Computed values

## D022 VPd3(100) surface in I4/mmm, 5.7 Å film
MEAM (force field) results
specific surface energy: 2.18 J/m²

## rock-salt lead sulphide(110) surface, 12.7 Å film
rSCAN results
remark: doubtful: it includes the strain energy of another functional's geometry
specific surface energy: 0.36 J/m²

## ordered Sc0.5In0.5N(11-20) surface in R-3m, 9.9 Å film
r²SCAN results
remark: doubtful: it includes the strain energy of another functional's geometry
specific surface energy: 2.25 J/m²

## NiSiAs in F-43m, (110) surface, 9.9 Å film
GGA-PBEsol results
remark: doubtful: it includes the strain energy of another functional's geometry
specific surface energy: 0.76 J/m²

## MnPtSb in F-43m, (110) surface, 4.4 Å film
GGA-PBE results
specific surface energy: 0.99 J/m²

## Ca2Sb in I4/mmm, (100) surface, 4.7 Å film
GGA-PBEsol results
specific surface energy: 0.56 J/m²

## Ga5P2As2Sb(100) surface in I-4m2, 4.0 Å film
PET-OMat-S (machine-learned potential) results
specific surface energy: 0.45 J/m²

## caesium nickel chloride(11-20) surface in P6_3/mmc, 7.1 Å film
MACE-MPA-0+D3(BJ) (machine-learned potential) results
specific surface energy: 0.33 J/m²

## ordered W0.5Mo0.5N(100) surface in Imm2, 4.3 Å film
PET-OMAD-S (machine-learned potential) results
specific surface energy: 2.28 J/m²

## Ru3Sb(111) surface in Pm-3m, 6.8 Å film
MACE-MPA-0 (machine-learned potential) results
specific surface energy: 1.44 J/m²

## cubic chromium(III) nitride(110) surface, 4.3 Å film
PBE+D2 results
remark: not the ground state; doubtful: it includes the strain energy of another functional's geometry
specific surface energy: 2.53 J/m²

## H-LaBO3 in P21/m, (010) surface, 7.7 Å film
GGA-PBE results
specific surface energy: 0.98 J/m²

## ordered Mg0.5Zn0.5Te(11-20) surface in R3m, 11.0 Å film
PW91 results
remark: doubtful: it includes the strain energy of another functional's geometry
specific surface energy: 0.26 J/m²

## B3AlP2As2(010) surface in Cm, 6.8 Å film
PET-OMat-S+D3(BJ) (machine-learned potential) results
specific surface energy: 1.23 J/m²

## NaYZnN2(100) surface in I4mm, 7.1 Å film
GGA-PBE results
specific surface energy: 1.02 J/m²

## TiNbB2(010) surface in Amm2, 9.9 Å film
GGA-PBE results
specific surface energy: 3.49 J/m²